DFT results

crystal	system	method	remark	result
α-cristobalite SiO2(101) with 4.9 single silanols per nm²	reaction O-Co(C5H5)* + iPrOH → O-Co(OiPr)* + CpH (co-reactant's ligand exchange; following O-H* + CoCp2 → O-Co(C5H5)* + CpH; the grafted Co is bonded to one O and one OH of the surface), 1.63 nm² cell	rev-vdW-DF2//r2SCAN+rVV10	not checked against measurements; its electronic state is in doubt; the reference surface isn't in its lowest form; the reference surface relaxed to a lower form	E_ads before reaction (negative = bound) -0.99 eV
Si(110), with one H on each top Si atom	etch step (*Si)(*SiH)2Si• + NF3(g) → (*Si)(*SiH)2SiF + NF2(g) (the dangling bond taking F from NF3), 1.25 nm² cell	r2SCAN+rVV10	not checked against measurements	adsorption energy E_ads before reaction (negative = exothermic) -0.14 eV; energy of reaction for infinitely separated reactants and products -3.24 eV; energy of the adsorbed products relative to the separated reactants -3.38 eV; E_des of the gaseous product 0.14 eV
β-phase Si3N4(0001) at coverages of 6.0 NH2 nm⁻² and 6.0 NH nm⁻²	reaction Si-N-H* + TaCl5 → Si-N-TaCl4* + HCl (next cycle's ligand exchange; following N-H* + SiCl4 → N-SiCl3* + HCl and then N-SiCl3* + NH3 → N-SiCl2(NH2)* + HCl and then N-SiCl2(NH2)* + NH3 → N-SiCl(NH2)2* + HCl and then N-SiCl(NH2)2* + NH3 → N-Si(NH2)3* + HCl; the grafted Si is bonded to one NH of the surface), 1.50 nm² cell	HSE06-D3(BJ)//r2SCAN+rVV10	not checked against measurements	adsorption energy E_ads of the reactant (negative = exothermic) -1.92 eV; energy of reaction ΔEr (reactants and products both separated) -0.80 eV; reaction energy from separated reactants to separated products at the most favorable site found -0.96 eV; ΔE (separated reactants → adsorbed products, before desorption) -1.17 eV; energy required to desorb the gaseous product 0.37 eV
hydroxylated α-Al2O3(0001) (15.3 bridging OH nm⁻²)	reaction O-H* + Zr(OMe)4 → O-Zr(OMe)3* + MeOH (first ligand exchange), 1.37 nm² cell	HSE06-D3(BJ)//r2SCAN+rVV10	not checked against measurements	adsorption energy E_ads of the reactant (negative = exothermic) -2.03 eV; energy of reaction ΔEr (reactants and products both separated) -1.64 eV; reaction energy from separated reactants to separated products at the most favorable site found -1.71 eV; ΔE (separated reactants → adsorbed products, before desorption) -2.33 eV; energy required to desorb the gaseous product 0.69 eV
Ge(111), with one H on each top Ge atom	etch step (*Ge)SiI3 + H(g) → *Ge• + SiHI3(g) (H• breaking the last Si-Ge back bond, from the Si side), 1.25 nm² cell	r2SCAN+rVV10	not checked against measurements	adsorption energy E_ads before reaction (negative = exothermic) -0.09 eV; energy of reaction for infinitely separated reactants and products -0.94 eV; energy of the adsorbed products relative to the separated reactants -1.36 eV; E_des of the gaseous product 0.42 eV
dimerized Si0.5Ge0.5(100)-(2×1) with all dimer atoms singly capped by hydrogen	etch step (*Ge)(*Si)(*SiH)GeH + H2O(g) → (*Si)(*SiH)GeH(OH) + *GeH (H2O breaking the Ge-Ge back bond), at the Ge that starts bonded to H at 1.54, Si at 2.40, Si at 2.46 and Ge at 2.44 Å, whose 2.44 Å bond breaks, 1.22 nm² cell	HSE06-D3(BJ)//r2SCAN+rVV10	not checked against measurements; one random arrangement of the alloy	adsorption energy E_ads before reaction (negative = exothermic) -0.24 eV; energy of reaction (infinitely separated reactants to product) 0.95 eV